Calculated properties

With r2SCAN meta-GGA, we obtain for the (100) surface of tetragonal C2Mg (P4_2/mnm, No. 136) (15.7 Å film) a surface energy σ of 1.15 J/m².
Calculations on the (010) surface of monoclinic Mo6NbW3 (P2_1/m, No. 11) (6.7 Å film) with HSE06 hybrid DFT yield a calculated bandgap energy of 0.00 eV.
Calculations on a P substitutional on Te (PTe) (site 4 of 4) in orthorhombic MoNbTa2Te8 (Imm2, No. 44) (12.5% P) with DFT-LDA (remark: doubtful: the cells may differ in a second way, such as a distortion that only some of them made, so their differences needn't come from the stated change) yield an electronic density of states near the Fermi level (within about 0.4 eV) of 0.590 states/eV per atom.
Calculations on monoclinic Au2Ba8P (C2/m, No. 12) with HSE06 hybrid DFT yield a calculated bandgap energy of 0.00 eV.
Calculations on the (110) surface of cubic PPtRu (F-43m, No. 216) (15.7 Å film) with rMGGAC yield a workfunction of 4.74 eV.
With GGA-PBEsol, we obtain for an As substitutional on S (AsS) (site 2 of 3) in monoclinic BeS3Se3Zn5 (Cm, No. 8) (1 in 9) (remark: doubtful: it relaxed to a cell whose proportions differ from the given one's by over 8%) a net magnetic moment of the simulation cell (spin only) of 0.332 Bohr magnetons and a maximum spin magnetic moment on a single atom of 0.065 Bohr magnetons.
With r2SCAN meta-GGA, we obtain for monoclinic Al2As2InN (Cm, No. 8) a lattice constant a of 12.69 Å, a b-axis lattice constant of 3.743 Å and a c-axis lattice parameter of 5.324 Å.
Calculations on Ti5Te4 (I4/m) with r2SCAN meta-GGA yield a lattice constant a of 10.19 Å, a c-axis lattice parameter of 3.759 Å, a density of 6.378 g/cm3, an average nearest-neighbor distance of 2.794 Å and a shortest interatomic contact of 2.781 Å. In experiments on Ti5Te4 (I4/m), a = 10.164, c = 3.772 Å (tetragonal).
With optB88-vdW, we obtain for the (100) surface of Hf2PdGe2 (P4/mbm) (9.8 Å film) (remark: doubtful: it includes the strain energy of another functional's geometry) a surface energy σ of 1.79 J/m².
Calculations on a (110) film of MgF2 (about 10 Å thick, with H for the outermost F) with HSE06 hybrid DFT yield an E_vac − E_CBM of 1.74 eV.
With r2SCAN meta-GGA, we obtain for a neutral Ge-on-Si antisite (GeSi) (next to 3 Ge and 1 Si) in monoclinic ordered Ge3.5Si1.5C2 (Cm, No. 8) (42-atom cell, from the pure elements) an energy of formation of 0.23 eV.
Calculations on the (110) surface of cubic AgScZn2 (Fm-3m, No. 225) (18.0 Å film) with DFT-LDA yield a workfunction of 4.19 eV.
Calculations on monoclinic RuTa5 (C2/m, No. 12) with GGA-PBEsol yield a volume per atom of 16.8 A^3/atom.
Calculations on a Ti substitutional on Ga (TiGa) (site 2 of 2) in triclinic ordered AgCd0.5Zn1.5GaS4 (P1, No. 1) (1 in 4) with GGA-PBEsol yield an energy of substitution of -0.55 eV.
With GGA-PBEsol, we obtain for the (100) surface of orthorhombic AuV5 (Cmmm, No. 65) (8.7 Å film) a workfunction of 4.90 eV.
Calculations on the (110) surface of Ca5Zn4Ga (P4/mmm) (10.2 Å film) with N12 yield an electronic density of states near the Fermi level (within about 0.2 eV) of 0.731 states/eV per atom.